Simulation summary

LAK on r2SCAN geometries predicts that an O atom (bonded to 2 In and 2 Ga; 3.30 Å from the defect) at interstitial H (charge -1; as H on metal; nearest metals In at 1.8 Å, In at 2.1 Å, Zn at 2.9 Å, In at 3.4 Å and In at 3.5 Å) in low-density amorphous InGaZnO₄ (5.53 g/cm³) (remark: such values missed their lab check; a learned potential made the glass; usually not the lowest form at this charge) has a C_Q(¹⁷O) of 2.54 MHz.